First-principles data

We ran RPBE//rev-vdW-DF2 on the decomposition of surface-bound CCCHCHO to surface-bound CCCHCO and hydrogen adatom on Ir(100) and found that its activation barrier from the adsorbed reactant is 0.39 eV.